Task: estimate the r²SCAN with HSE06 band edges result for Hg vacancy in HgZnS2 [P-4m2] (in the growth that favours it most) (remark: further charges may be stable).
Answer: defect formation energy at the valence band maximum (q = +2) 0.96 eV, defect formation energy at the valence band maximum (q = 0) 1.84 eV and defect formation energy at the valence band maximum (q = -2) 3.03 eV